Computed values

Q: What does PBEsol give for Sr5CaO6 (#12) (remark: without LO-TO splitting)?
A: The ω_max(Γ) is 434 cm^-1.

Q: What does PET-MAD-S 1.6 (machine-learned potential) give for Cd2Hg2S3Se (#25) (remark: without LO-TO splitting)?
A: The ω_max(Γ) is 264 cm^-1.

Task: estimate the SevenNet-l3i5 (machine-learned potential) result for Zr6PtSb2 (#189) (+2.4% biaxial strain in the (11-20) plane) (remark: without LO-TO splitting).
Answer: ω_max(Γ) 205 cm^-1

Task: estimate the PBEsol result for CaCu2SiS2Se2 (#42) (remark: doubtful: it relaxed to a cell whose proportions differ from the given one's by over 8%; without LO-TO splitting).
Answer: ω_max(Γ) 497 cm^-1

Task: estimate the SevenNet-l3i5 (machine-learned potential) result for CoBi2O6 (#162) (+2.4% uniaxial strain along [0001], other dimensions held) (remark: without LO-TO splitting).
Answer: ω_max(Γ) 498 cm^-1

Task: estimate the GFN1-xTB (tight binding) result for Ga3AlP3N (#38) (remark: without LO-TO splitting).
Answer: ω_max(Γ) 366 cm^-1

Task: estimate the optB88-vdW result for Ba2CaSnSe3S (#6) (remark: without LO-TO splitting).
Answer: ω_max(Γ) 191 cm^-1

Q: What does PET-OMat-S (machine-learned potential) give for PtNi2Co3 (P4/mmm) (remark: without LO-TO splitting)?
A: The ω_max(Γ) is 253 cm^-1.

Q: What does PBEsol give for ScNi4Au (#216) (+2.4% uniaxial strain along [111]) (remark: without LO-TO splitting)?
A: The ω_max(Γ) is 365 cm^-1.

Q: What does r2SCAN give for BaCdIn3 (#119) (remark: without LO-TO splitting)?
A: The ω_max(Γ) is 157 cm^-1.

Q: What does PBEsol give for Ti2WNi (#225) (+0.5% uniaxial strain along [001]) (remark: without LO-TO splitting)?
A: The ω_max(Γ) is 281 cm^-1.

Q: What does HSE06 give for AuGaSe2 (P42/m) (+1% biaxial strain in the (110) plane) (remark: without LO-TO splitting)?
A: The ω_max(Γ) is 287 cm^-1.

Task: estimate the rVV10 result for Zr2S3Se (Pm) (remark: without LO-TO splitting).
Answer: ω_max(Γ) 308 cm^-1

Task: estimate the HSE12s result for Ga4NPAs2 (#111) (remark: without LO-TO splitting).
Answer: ω_max(Γ) 474 cm^-1

Task: estimate the HSE06 result for Ca2Co3Pt (#166) (remark: doubtful: the run may have ended in a false, metastable or unconverged electronic or spin state; without LO-TO splitting).
Answer: ω_max(Γ) 229 cm^-1

Q: What does HSE06 give for Ca2AgCuS4 (#12) (remark: without LO-TO splitting)?
A: The ω_max(Γ) is 316 cm^-1.